DFT results

compound  space group  functional  result
Hf-Al-Sn compound Hf4AlSn  No. 97  DFT-r2SCAN  V/N 21.1 Å3/atom
sodium bismuth protactinium telluride Na3Bi3PaTe8  No. 166  r²SCAN+rVV10  shortest Pa–Te distance 3.12 Å; shortest Bi–Te distance 3.14 Å; shortest Na–Te distance 3.22 Å